AgCaLaSe₃ [Pnma]
functional: Meep, on r²SCAN with the gap of HSE06
extinction ratio of the wire-grid polariser at a wavelength of 248 nm: 52.2 dB
transmission of the wire grid at 248 nm: 41 %

O₁₁Pb₃Re₃ [Pn3̄]
functional: Meep, on r²SCAN
extinction ratio of the wire-grid polariser at a wavelength of 248 nm: 16.5 dB
transmission of the wire grid at 248 nm: 54 %

BiCa₄LaTe₄ [I4/m], gap: G0W0, wavelength: 248, period: 100, width: 30, height: 150
functional: Meep, on r²SCAN with the gap of G0W0@r²SCAN
extinction ratio of the wire-grid polariser at a wavelength of 248 nm: 40.3 dB
transmission of the wire grid at 248 nm: 43 %

bismuth(III) chloride [R3̄c], gap: G0W0, wavelength: 248, period: 100, width: 30, height: 150
functional: Meep, on r²SCAN with the gap of G0W0@r²SCAN
extinction ratio of the wire-grid polariser at a wavelength of 248 nm: 19.0 dB
transmission of the wire grid at 248 nm: 52 %